Simulation summary

1. Al5PAs4 [Imm2], (100) surface, 8.0 Å film: DFT (LDA) computed band-gap energy 1.15 eV